Computed values

Calculations on the band of the Zr-O stretch of OH bonded to Zr (the higher in wavenumber of 2 such; one mode per cell) at the reacting site before the step Zr-O-H* + Hf(NMe2)4 → Zr-O-Hf(NMe2)3* + HNMe2 (earlier: ZrCl4 binds at O-H and loses Cl as HCl, then H2O replaces the grafted group's Cl with OH, releasing HCl (three times)) on α-cristobalite SiO2(101) with 4.9 single silanols per nm² (1.6 nm² cell) with r²SCAN+rVV10 (remark: not checked against measurements; less sure, as it couples to atoms that were held) yield an infrared intensity I_⊥ (per cell, field perpendicular to the surface plane) of 120 km/mol.

Calculations on the band of the antisymmetric C-H stretch of CH3 bonded to Al (2 modes per cell) at the reacting site after the step AlMe2* → AlMe* + Me* (earlier: AlMe3 monomer dissociates at its bond to Me) on pristine amorphous InGaZnO4 (simulation cell of 1.2 nm²) with DFT-PBEsol (remark: not checked against measurements; one small patch, and a learned potential made the glass; the product may have lower forms) yield an infrared intensity I_⊥ (per cell, field perpendicular to the surface plane) of 0.5 km/mol.

Calculations on the band of the rock of NH2 bonded to Si (one mode per cell) at the reacting site after the step N-HfCl3* + N2H4 → N-HfCl2(NHNH2)* + HCl (earlier: HfCl4 binds at N-H and loses Cl as HCl) on β-Si3N4(0001) with 6.0 NH2/nm² and 6.0 NH/nm² (simulation cell of 1.5 nm²) with DFT-PBEsol (remark: not checked against measurements; the product may have lower forms; less sure, as it couples to atoms that were held; rough, from few k-points) yield an absolute IR intensity A per cell (E ∥ surface, both directions summed) of 280 km/mol.

With rev-vdW-DF2, we obtain for the band of the symmetric Si-H stretch of SiH2 bonded to C and Si (one mode per cell) at the reacting site after the step SiH3CH3(g) → SiH2CH3* + H* (at an adatom and the nearest rest atom (bare Si and bare Si)) on bare Si(111)-2×2 with adatoms (simulation cell of 1.5 nm²) (remark: not checked against measurements; the product may have lower forms) an infrared intensity I_⊥ (per cell, field perpendicular to the surface plane) of 7.5 km/mol.